Computed values

MACE-MPA-0 (machine-learned potential) run on CaPbTe2 in P4/mmm, neutral Pb-on-Ca antisite, 32-atom cell, from the pure elements finished: energy of formation = 2.5 eV
PBE run on Li2TaPO6 in R3, neutral P vacancy, 40-atom cell, from the pure elements (remark: doubtful: it includes the strain energy of another functional's geometry) finished: energy of formation = 14.5 eV
rev-vdW-DF2 run on 1T-TiS2, neutral S interstitial (S_i), 27-atom supercell at +1% equibiaxial strain parallel to (0001), Ti-rich growth conditions finished: energy of formation = 3.9 eV
LDA run on In7PAs6 in R3, neutral As vacancy (site 2 of 2), 28-atom cell, from the pure elements (remark: doubtful: it includes the strain energy of another functional's geometry) finished: energy of formation = 2.8 eV
LDA run on orthorhombic O4 Si1 Sn1 in Cmmm, orthorhombic, neutral vacant O site (VO) (4-fold site), relative to the pure elements, supercell of 24 atoms (remark: doubtful: it includes the strain energy of another functional's geometry) finished: energy of formation = 4.2 eV
SevenNet-0 (machine-learned potential) run on monoclinic Mg1 Mn1 S2 in Pm, monoclinic, neutral vacant Mg site (VMg), relative to the pure elements, supercell of 32 atoms finished: energy of formation = 2.4 eV
SevenNet-0 (machine-learned potential) run on CuO in P42/mmc, neutral O interstitial, 32-atom cell, O-rich finished: energy of formation = 1.6 eV
PBE+D3(BJ) run on hexagonal Mo1 Nb1 S4 in P-6m2, hexagonal, neutral vacant Mo site (VMo), relative to the pure elements, supercell of 24 atoms finished: energy of formation = 6.9 eV
TPSS run on anti-La2O3-type Mg3Sb2, neutral interstitial Cu (Cu_i), in the antimony-rich limit, using a cell of 30 atoms (remark: doubtful: it includes the strain energy of another functional's geometry) finished: energy of formation = 1.0 eV
WC run on tetragonal Ag2 Al1 Ga1 Te4 in I-4, tetragonal, neutral vacant Al site (VAl), relative to the pure elements, supercell of 32 atoms (remark: doubtful: it includes the strain energy of another functional's geometry) finished: energy of formation = 2.7 eV
RPBE run on rhombohedral Li2 Si1 in R-3m, rhombohedral, neutral Si-on-Li antisite (SiLi) (11-fold site), in the silicon-rich limit, using a cell of 24 atoms finished: energy of formation = 0.9 eV
PBEsol run on Bi2 Ge1 Te4, neutral Bi-on-Te antisite (BiTe) (6-fold site) in a sheet, biaxial strain ε_∥ = +1%, cell size 28 atoms, pure-element references finished: energy of formation = 1.3 eV
PBE run on rhombohedral As2 Ca1 Hf1 in R-3m, rhombohedral, neutral vacant Hf site (VHf), biaxial ε_∥ = -0.5% in (0001) ({111} in cubic indices), 28 atoms/cell, μ_i from the pure elements finished: energy of formation = 5.4 eV
PET-MAD-S 1.6 (machine-learned potential) run on RuIr in P4/mmm, neutral Ir vacancy, 32-atom cell, Ru-rich finished: energy of formation = 2.5 eV
PBEsol run on tetragonal Ge1 Si1 W1 in I4mm, tetragonal, neutral W-on-Ge antisite (WGe), relative to the pure elements, supercell of 27 atoms finished: energy of formation = 2.9 eV
r²SCAN run on orthorhombic Ca3 Ge1 O1 in Imma, orthorhombic, neutral interstitial H (H_i), relative to the pure elements, supercell of 30 atoms finished: energy of formation = 0.7 eV
PBE+D3(BJ) run on tetragonal As2 Mo1 in I4/mmm, tetragonal, neutral vacant As site (VAs), in the arsenic-rich limit, using a cell of 27 atoms finished: energy of formation = -1.4 eV
PBE run on trigonal As1 In3 P2 in P3m1, trigonal, neutral vacant In site (VIn) (next to 4 P), relative to the pure elements, supercell of 24 atoms (remark: doubtful) finished: energy of formation = 3.9 eV
PBEsol run on orthorhombic Pb3 S1 Se2 Sn1 Te1 in Pmmm, orthorhombic, neutral Pb-on-S antisite (PbS), relative to the pure elements, supercell of 32 atoms finished: energy of formation = 2.6 eV
PBE+D3(BJ) run on trigonal Ga2 In2 S3 Se1 in P3m1, trigonal, neutral vacant Ga site (VGa) (site 1 of 2), referenced to the elemental phases, 32 atoms per supercell, biaxial ε_∥ = +1.5% in (0001) finished: energy of formation = 3.0 eV
PBE run on β-Si3N4 in P6_3/m, hexagonal, neutral N interstitial (N_i), in the nitrogen-rich limit, using a cell of 28 atoms finished: energy of formation = 5.2 eV
AM05 run on monoclinic Ge1 Si3 Ti4 in P2/m, monoclinic, neutral vacant Ti site (VTi) (site 1 of 2), relative to the pure elements, supercell of 32 atoms (remark: doubtful: it includes the strain energy of another functional's geometry) finished: energy of formation = 2.0 eV
PBEsol run on CuPt-ordered In2PAs in R3m, neutral P interstitial, 28-atom cell, from the pure elements finished: energy of formation = 2.5 eV
RPBE run on rutile-type IrO2, neutral vacant O site (VO), in the oxygen-rich limit, using a cell of 24 atoms (remark: doubtful: it includes the strain energy of another functional's geometry) finished: energy of formation = 3.0 eV